DFT results

Formula & Symmetry & Case & Theory & Result & measured \\
\hline
Li2Fe2PAs & P4mm & +3% biaxial strain in the (110) plane & GGA-PBEsol & lattice parameter a 3.743 Å; lattice parameter c 6.165 Å; mass density 4.452 g/cm3; mean distance to the closest neighbouring atom 2.398 Å; minimum distance from Li to its nearest neighbors 2.706 Å; first-shell Li bond distance (max.) 2.856 Å & - \\
CoCuAl2 & P4/mmm & - & GGA-PBE & lattice parameter a 2.884 Å; lattice parameter c 6.008 Å; mass density 5.861 g/cm3; mean distance to the closest neighbouring atom 2.505 Å; minimum distance from Al to its nearest neighbors 2.475 Å; first-shell Al bond distance (max.) 3.205 Å & - \\
PbAl & No. 166 & - & GGA-PBE & lattice parameter a 3.388 Å; lattice parameter c 15.51 Å; mass density 7.569 g/cm3; mean distance to the closest neighbouring atom 3.241 Å & - \\
InBNSb & No. 156 & - & r²SCAN & lattice parameter a 3.621 Å; lattice parameter c 6.129 Å; mass density 6.238 g/cm3; mean distance to the closest neighbouring atom 1.901 Å; minimum distance from Sb to its nearest neighbors 2.308 Å; first-shell Sb bond distance (max.) 2.308 Å & - \\
SiGe & No. 44 & -0.8% [100] uniaxial strain & GGA-PBEsol & lattice parameter a 3.891 Å; unit-cell edge length b 3.925 Å; lattice parameter c 27.71 Å; mass density 3.953 g/cm3; mean distance to the closest neighbouring atom 2.386 Å; minimum distance from Ge to its nearest neighbors 2.391 Å & - \\
alpha-Ti$_{3}$C$_{2}$Si & - & +2.4% biaxial strain parallel to (0001) & GGA-PBEsol & lattice parameter a 3.116 Å; lattice parameter c 17.34 Å; mass density 4.456 g/cm3; mean distance to the closest neighbouring atom 2.213 Å; minimum distance from Ti to its nearest neighbors 2.097 Å; first-shell Ti bond distance (max.) 2.195 Å & unstrained Ti3C2Si (P63/mmc): a = 3.07, c = 17.67 Å, density 4.53 g/cm³ (theoretical (full) density) \\
InGaAlN3 & Imm2 & +3.6% biaxial strain in the (001) plane & GGA-PBEsol & lattice parameter a 3.375 Å; unit-cell edge length b 3.376 Å; lattice parameter c 13.27 Å; mass density 5.570 g/cm3; mean distance to the closest neighbouring atom 1.985 Å; minimum distance from N to its nearest neighbors 1.933 Å & - \\
V$_{3}$Na$_{2}$O$_{8}$ & No. 100 & - & PBE+U & lattice parameter a 8.969 Å; lattice parameter c 5.142 Å & - \\
CoY$_{3}$O$_{6}$ & No. 36 & - & PBE+U & lattice parameter a 8.901 Å; unit-cell edge length b 11.14 Å; lattice parameter c 5.434 Å & - \\
LiNbO2S & Cc & +2.25% biaxial strain in the (001) plane & GGA-PBEsol & lattice parameter a 9.737 Å; unit-cell edge length b 5.777 Å; lattice parameter c 6.076 Å; mass density 4.031 g/cm3; mean distance to the closest neighbouring atom 2.019 Å; minimum distance from Nb to its nearest neighbors 1.845 Å & - \\
Hf$_{2}$ScKO$_{6}$ & No. 38 & pressurized to 2.5 GPa & r²SCAN & lattice parameter a 8.107 Å; unit-cell edge length b 5.633 Å; lattice parameter c 5.873 Å; mass density 6.650 g/cm3; mean distance to the closest neighbouring atom 2.079 Å; minimum distance from Sc to its nearest neighbors 1.972 Å & - \\
CrZr$_{2}$Si$_{6}$ & No. 21 & -1.2% biaxial strain parallel to (100) & GGA-PBE & lattice parameter a 4.830 Å; unit-cell edge length b 8.433 Å; lattice parameter c 6.582 Å; mass density 4.992 g/cm3; mean distance to the closest neighbouring atom 2.533 Å; minimum distance from Zr to its nearest neighbors 2.629 Å & - \\